{"formula": "SrY2Se2S2", "sg": "P2/m", "case": "(1,1) superlattice", "xc": "vdW-DF3-opt2", "remark": "doubtful", "mean electron mass [electron masses]": 0.43}
{"formula": "Sr2MnZnO2SeS", "sg": "P3m1", "case": "(1,1) superlattice", "xc": "LDA+U", "mean electron mass [electron masses]": 0.20}
{"formula": "Pb2HfZrO6", "sg": "Amm2", "case": "(1,1) superlattice", "xc": "DFT-PBEsol", "mean electron mass [electron masses]": 0.34}
{"formula": "Sc3InS6", "sg": "R3", "xc": "MGGAC", "mean electron mass [electron masses]": 0.80}
{"formula": "Cd2SiGeN4", "sg": "I-4", "case": "(3,3) superlattice", "xc": "DFT-PBEsol", "mean electron mass [electron masses]": 0.21}
{"formula": "CsRbMgCdSb2", "sg": "Pm", "case": "(2,2) superlattice", "xc": "DFT (r2SCAN)", "mean electron mass [electron masses]": 0.24}
{"formula": "KInAs", "sg": "C2/m", "xc": "MS0", "remark": "doubtful", "mean electron mass [electron masses]": 0.19}
{"formula": "Sr2GaNbO6", "sg": "Fm-3m", "xc": "hybrid DFT (HSE06)", "mean electron mass [electron masses]": 1.17}
{"formula": "RbKAgP", "sg": "Ama2", "xc": "DFT (r2SCAN)", "mean electron mass [electron masses]": 0.42}
{"formula": "AcHClI", "sg": "R3m", "xc": "rVV10", "mean electron mass [electron masses]": 0.64}
{"formula": "CsNaZn2As2", "sg": "P4mm", "xc": "mTASK", "mean electron mass [electron masses]": 0.22}
{"formula": "MgCdAt4", "sg": "P2221", "case": "(2,2) superlattice", "xc": "DFT-PBEsol", "mean electron mass [electron masses]": 0.18}
{"formula": "SrAgBiS3", "sg": "P21/m", "xc": "DFT-PBEsol", "remark": "doubtful", "mean electron mass [electron masses]": 0.34}
{"formula": "SnGeSi6", "sg": "I-4", "case": "(1,1) superlattice", "xc": "DFT-PBEsol", "remark": "doubtful", "mean electron mass [electron masses]": 0.26}
{"formula": "RbKBa2P2", "sg": "P-4m2", "case": "1 + 1 superlattice", "xc": "vdW-DF-cx", "mean electron mass [electron masses]": 0.26}
{"formula": "CsKBa2Sb2", "sg": "P-3m1", "case": "(1,1) superlattice", "xc": "vdW-DF-C09", "mean electron mass [electron masses]": 0.31}
{"formula": "SnGeS4", "sg": "P2221", "case": "(2,2) superlattice", "xc": "DFT-PBEsol", "mean electron mass [electron masses]": 0.37}
{"formula": "CsKNbVN4", "sg": "Pmm2", "case": "2 + 2 superlattice", "xc": "DFT (r2SCAN)", "mean electron mass [electron masses]": 0.35}
{"formula": "ZnCdC2N4", "sg": "P-3m1", "case": "(3,3) superlattice", "xc": "DFT (r2SCAN)", "mean electron mass [electron masses]": 0.68}
{"formula": "MgZnC", "sg": "P4/mmm", "case": "(2,2) superlattice", "xc": "DFT-PBEsol", "mean electron mass [electron masses]": 0.32}
{"formula": "YBiIn2O6", "sg": "P-6m2", "case": "2 + 2 superlattice", "xc": "DFT-PBEsol", "mean electron mass [electron masses]": 0.47}
{"formula": "K2InGaS4", "sg": "P1", "case": "(2,2) superlattice", "xc": "DFT (r2SCAN)", "remark": "doubtful: the cells may differ in a second way, such as a distortion that only some of them made, so their differences needn't come from the stated change", "mean electron mass [electron masses]": 0.41}
{"formula": "Rb2Al2BiAsH2", "sg": "Pc", "case": "(2,2) superlattice", "xc": "DFT (r2SCAN)", "mean electron mass [electron masses]": 0.14}
{"formula": "GeSeS", "sg": "Pmmn", "case": "(4,4) superlattice", "xc": "DFT (r2SCAN)", "mean electron mass [electron masses]": 0.21}
{"formula": "B4 MgS", "xc": "DFT-PBEsol", "mean electron mass [electron masses]": 0.25}
{"formula": "rhombohedral perovskite KNbO3", "xc": "DFT (r2SCAN)", "remark": "doubtful: two programs disagree under PBEsol", "mean electron mass [electron masses]": 0.78}
{"formula": "SrY2S4", "sg": "P2/m", "xc": "DFT-PBEsol", "mean electron mass [electron masses]": 0.44}
{"formula": "CdZn5S6", "sg": "R3", "xc": "DFT-PBEsol", "mean electron mass [electron masses]": 0.16}
{"formula": "Be8CoIrAl2", "sg": "P-4m2", "case": "(1,1) superlattice", "xc": "DFT (r2SCAN)", "remark": "doubtful", "mean electron mass [electron masses]": 0.21}
{"formula": "LiNaNb2Se6", "sg": "Amm2", "xc": "DFT-PBEsol", "mean electron mass [electron masses]": 0.59}
{"formula": "Ba2Sr2AgAuO4F2", "sg": "Cm", "case": "(2,2) superlattice", "xc": "mBJ", "remark": "doubtful", "mean electron mass [electron masses]": 1.02}
{"formula": "SnS2", "sg": "I-42d", "xc": "DFT (r2SCAN)", "mean electron mass [electron masses]": 0.38}